[DFT-HSE06] orthorhombic HfO₂ [Pca2₁, #29], Ti_Hf, charge -1, spin 1/2, about C1 symmetry, nucleus: Hf with 7 O at 2.05 to 2.29 Å, 3.37 Å from the atom with the most spin (remark: hardly checked against measurements for such a metal; the electron may be partly the host's own; the isotropic part lacks core polarization): isotropic component of the ¹⁷⁷Hf hyperfine tensor = 7.26 MHz, dipolar ¹⁷⁷Hf hyperfine coupling constant T (A∥ = a_iso + 2T) = -0.20 MHz
[PBEsol on HSE06 geometries] m-ZrO₂, V_O-Ta_Zr complex, charge 0, spin 1/2, on the O site with 4 Zr at a mean 2.21 Å, about C1 symmetry, nucleus: Ta with 6 O at 2.03 to 2.22 Å, part of the defect and with the most spin (remark: transition-metal guests' couplings missed their lab check; the orbital term is left out, and may be large; the isotropic part lacks core polarization): ¹⁸¹Ta anisotropic hyperfine parameter b (A∥ = a + 2b) = -43.5 MHz
[rev-vdW-DF2] α-cristobalite SiO2(101) with 4.9 single silanols per nm², band of the O-H stretch of OH bonded to Si (one mode per cell) at the reacting site after the step O-HfCl3* + HCOOH → O-HfCl2(O2CH)* + HCl (earlier: HfCl4 binds at O-H and loses Cl as HCl), 1.6 nm² cell (remark: the product may have lower forms): bond length averaged over the stretching bonds = 0.973 Å
[r²SCAN+rVV10] organosilicate glass (SiCOH) with one methyl group to three Si (modelled as Si30C10O55H30), reaction Si-CH3 + HBr → Si-Br + CH4 of one molecule with one Si-CH3 bond, at one 1.84 Å bond picked for a low product, with the attacked Si bonded to 3 O and 1 C, and the leaving C to 3 H and 1 Si at angles of 111°, 111° and 111° to the bond, at the transition state (remark: the glass is a bond-switching model): wavenumber of the imaginary mode with the remaining glass immobilised = 166 cm-1, internuclear distance r between the attacked silicon and the leaving carbon = 2.33 Å, distance between the attacked Si and the Br of the molecule = 3.25 Å, distance of the transferred hydrogen atom from the molecule's bromine atom = 2.10 Å, C(leaving)–H(transferred) distance = 1.19 Å